First-principles data

With r2SCAN, we obtain for a nearest-neighbor Be_i–Al_Ga pair in GaN (charge +2, Cs symmetry, local vibrational mode: the 9th highest of 10 found about its light atoms, in a phonon gap) (remark: further local modes may be missing) a fraction of the mode's kinetic energy localized on the defect's Al atom of 0.14, a fraction of the mode's kinetic energy on a nearby Ga atom of 0.07, a fraction of the mode's kinetic energy localized on the defect's Be atom of 0.05, a fraction of the mode's kinetic energy on a Ga atom 2.57 Å from the defect's Be atom of 0.04, a normalized kinetic energy distribution (KED) weight in the mode for a neighboring N atom 1.67 Å away from the defect's Be of 0.04 and a mode KE fraction on one Ga at 2.26 Å from defect Be (higher of 2 values) of 0.04.
Calculations on a nearest-neighbor B_Si–B_C pair in 4H-SiC (P63mc) (4H polytype, charge -1, Cs symmetry, local vibrational mode: the only one, mainly a stretch of C-B, in a phonon gap) with r2SCAN yield a mode KE fraction on one C at 1.70 Å from defect B (higher of 2 values) of 0.42, a fractional contribution to the mode kinetic energy from the defect's boron closest to carbon of 0.18, a squared amplitude of the normalised mass-weighted eigenvector on a C atom 1.70 Å from the defect B, smaller of 2 such values of 0.14 and a fraction of the mode's kinetic energy on a C atom 1.71 Å from the defect's B atom of 0.02.
Calculations on a nearest-neighbor Si_Ge–Si_Ge pair in α-quartz GeO2 (charge 0, C1 symmetry, local vibrational mode: the 6th highest of 16) with r2SCAN (remark: may lie within the host's longitudinal optical band) yield a fraction of the mode's kinetic energy on one O atom 1.63 Å from the defect Si (4th largest among 4 such O atoms) of 0.05.
Calculations on a nearest-neighbor Sc_Hf–N_O pair in orthorhombic HfO2 (Pca21) (charge +3, at a 3-fold site of O, C1 symmetry, local vibrational mode: the 2nd highest of 2, an asymmetric O-N-O stretch) with r2SCAN yield a fraction of the mode's kinetic energy localized on the defect's N atom of 0.57, a normalized kinetic energy distribution (KED) weight in the mode for a neighboring O atom 1.37 Å away from the defect's N of 0.19 and a normalized kinetic energy distribution (KED) weight in the mode for a neighboring O atom 1.36 Å away from the defect's N of 0.18.
With r2SCAN, we obtain for a nearest-neighbor H_i–Si_Y pair in cubic Y2O3 (charge +2, C1 symmetry, local vibrational mode: the 6th highest of 7, mainly a stretch of O-Si) a kinetic energy distribution (KED) fraction for the most strongly contributing of 3 O atoms located 1.69 Å from the defect Si of 0.50, a fraction of the mode's kinetic energy localized on the defect's Si atom of 0.36, a fractional contribution to the mode's kinetic energy from the 2nd largest contributor of 3 oxygen atoms 1.69 Å from the defect's silicon of 0.04, a kinetic energy distribution (KED) fraction for the 3rd most contributing of 3 O atoms located 1.69 Å from the defect Si of 0.03 and an angle between ⟨110⟩ and the displacement of the defect Si atom of 19 degrees.
With r2SCAN, we obtain for a nearest-neighbor V_In–P_In pair in InP (charge -1, Cs symmetry, local vibrational mode: the 5th highest of 10 found about its light atoms, mostly of atoms other than the defect's P, in a phonon gap) (remark: further local modes may be missing) a mode KE fraction on P at 2.29 Å from the defect P (maximum over 2 such atoms) of 0.25, a kinetic energy distribution (KED) fraction of the mode for P at 2.29 Å from the defect P (lower-share atom of 2) of 0.19, a fractional contribution to the mode kinetic energy from one P neighbor 2.28 Å from the defect's P of 0.17, a squared amplitude of the normalized mass-weighted eigenvector on a nearby P atom (larger value of 2 such atoms) of 0.06 and a fraction of the mode's kinetic energy on a nearby P atom (smaller contribution of 2 such atoms) of 0.05.
With r2SCAN, we obtain for a nearest-neighbor V_O–Si_Hf pair in ordered Hf0.5Zr0.5O2 (Pc) (polar orthorhombic phase, Hf and Zr in alternate (001) planes, charge +2, at a 3-fold site of O, C1 symmetry, local vibrational mode: the 2nd highest of 2) (remark: may lie within the host's longitudinal optical band) a fraction of the mode's kinetic energy localized on the defect's Si atom of 0.34, a normalized kinetic energy distribution (KED) weight in the mode for a neighboring O atom 1.68 Å away from the defect's Si of 0.24, a normalized kinetic energy distribution (KED) weight in the mode for a neighboring O atom 1.69 Å away from the defect's Si of 0.12 and a normalized kinetic energy distribution (KED) weight in the mode for a neighboring O atom 1.70 Å away from the defect's Si of 0.07.